Computed values

BaZnSn [P6_3/mmc, #194]; r2SCAN meta-GGA; superconducting temperature at other mu star (0.10): 0.00 K; superconducting temperature at other mu star (0.16): 0.00 K
CaMo2O4 [Pmmn, #59]; HSE06 hybrid DFT; electronic permittivity: 5.22; refractive index: 2.28; birefringence: 0.585; reflectance below the gap: 0.153; electronic polarisability: 13.1 Å³ per formula unit